Calculated properties

## PtAg3 (Pm-3m, #221), Sb_Pt, 1/8 substitution
DFT (r2SCAN) results
D(E) averaged from about 0.4 eV below to about 0.4 eV above EF: 0.252 states/eV per atom

## MgCu6Al (P-6m2, #187)
HSE03 results
D(E) averaged from about 0.4 eV below to about 0.4 eV above EF: 0.253 states/eV per atom

## La2GaAl5 (Amm2), Si substituting for Ga, 1 in 4
r²SCAN+SOC results
D(E) averaged from about 0.4 eV below to about 0.4 eV above EF: 0.294 states/eV per atom

## MnRuNiGa (F-43m, #216)
DFT-PBEsol results
D(E) averaged from about 0.4 eV below to about 0.4 eV above EF: 0.698 states/eV per atom
near-EF spin polarization: 53.25 %
largest atomic spin magnetic moment: 3.137 Bohr magnetons

## Co4Pt5Cu (P4/mmm)
HSE12s results
remark: doubtful: it relaxed to a cell whose proportions differ from the given one's by over 8%
D(E) averaged from about 0.4 eV below to about 0.4 eV above EF: 0.280 states/eV per atom
near-EF spin polarization: -28.30 %
largest atomic spin magnetic moment: 2.652 Bohr magnetons

## Pt2Pd4GeSi2 (P1, #1), Ni_Pt (3-fold site), 1/6 substitution
DFT-PBEsol results
D(E) averaged from about 0.4 eV below to about 0.4 eV above EF: 0.228 states/eV per atom

## Ti2Rh9Cu (P4/mmm)
hybrid DFT (HSE06) results
D(E) averaged from about 0.4 eV below to about 0.4 eV above EF: 0.582 states/eV per atom

## Zr4CuP (P4/mcc, #124)
DFT (LDA) results
D(E) averaged from about 0.4 eV below to about 0.4 eV above EF: 0.942 states/eV per atom

## YAuAgAl (F-43m), neutral Y-on-Au antisite, 32-atom cell
DFT (LDA) results
D(E) averaged from about 0.4 eV below to about 0.4 eV above EF: 0.419 states/eV per atom

## Y2PdAg (Fm-3m, #225)
v2-sregTM results
D(E) averaged from about 0.4 eV below to about 0.4 eV above EF: 0.732 states/eV per atom

## Nb4InSiC2 (P-6m2), neutral Nb-on-In antisite, 32-atom cell
hybrid DFT (HSE06) results
D(E) averaged from about 0.4 eV below to about 0.4 eV above EF: 0.331 states/eV per atom

## Mo3RuFe8 (P3m1, #156), neutral v_Fe (site 4 of 4), 36-atom simulation cell
DFT-PBEsol results
D(E) averaged from about 0.4 eV below to about 0.4 eV above EF: 1.259 states/eV per atom
near-EF spin polarization: 6.22 %
total magnetic moment per cell: 16.94 Bohr magnetons
largest atomic spin magnetic moment: 1.198 Bohr magnetons